DFT results

Pt7Ni2, film with its surfaces parallel to the (11-20) planes, parent-cubic {211} orientation, with a thickness of about 7 Å; GGA-PBEsol; net moment 0.33 μB per atom
KMnF4 (P21/c), (010) surface, 7.7 Å film; BEEF-vdW; net moment 0.67 μB per atom
RbCrSe2 (P-3m1); GGA-PBEsol; net moment 0.75 μB per atom
Cs2AuMnBr6(100) surface (I4/mmm), 7.7 Å thick film; r²SCAN; net moment 0.40 μB per atom
Mn2FeB2(101) surface (P4/mbm), 6.4 Å thick film; BEEF-vdW; net moment 1.07 μB per atom
ZrMnP(010) surface (Pnma), 7.2 Å thick film; GGA-PBEsol; net moment 0.71 μB per atom
CrMn2Ni (P4/mmm), (110) surface, 6.1 Å film; r²SCAN (remark: doubtful); net moment 1.07 μB per atom
ScTi2Co3(110) surface (P4/mmm), 8.4 Å thick film; GGA-PBEsol; net moment 0.00 μB per atom
Ag2CrO2(10-10) surface (P-3m1), 10.1 Å thick film; PBEsol+U; net moment 0.56 μB per atom
V2WSi6 (C222), (001) surface, 12.7 Å film; r²SCAN+SOC; net moment 0.17 μB per atom
WMn2Al(110) surface (Fm-3m), 6.2 Å thick film; LDA; net moment 0.58 μB per atom
ErZn, film with its surfaces parallel to the (110) planes, thickness: approx. 7 Å; GGA-PBEsol; net moment 1.25 μB per atom
CsVI3 (P63/mmc), (10-10) surface, 6.9 Å film; GGA-PBEsol (remark: not the ground state); net moment 0.60 μB per atom
Ca3CrN3 (Cmcm), (001) surface, 5.0 Å film; r²SCAN; net moment 0.14 μB per atom
KMnSb (P4/nmm); r²SCAN (remark: not the ground state); net moment 1.55 μB per atom
Sr4Ti4O11 (Pmm2); r²SCAN; net moment 0.10 μB per atom
Tl2MnSnCl6(11-20) surface (R-3), 7.4 Å thick film; r²SCAN (remark: not the ground state); net moment 0.50 μB per atom
Rh4Ni(10-11) surface (R-3m), 9.2 Å thick film; GGA-PBEsol; net moment 0.17 μB per atom
YbFeGe (C2/m); GGA-PBEsol; net moment 0.39 μB per atom
Rb3CrH6(110) surface (Fm-3m), 12.3 Å thick film; HLE17; net moment 0.30 μB per atom
Li2NiO2, (0001) film, about 10 Å thick, with Na for the outermost Li; GGA-PBEsol; net moment 0.36 μB per atom
TaVCdBr6 (Cm); r²SCAN+D3(BJ); net moment 0.07 μB per atom
GdAlO3 perovskite (Pnma), (100) surface, 8.0 Å film; HSE06; net moment 1.40 μB per atom
Ni5Cu(110) surface (P4/mmm), 5.2 Å thick film; r²SCAN+rVV10 (remark: doubtful); net moment 0.66 μB per atom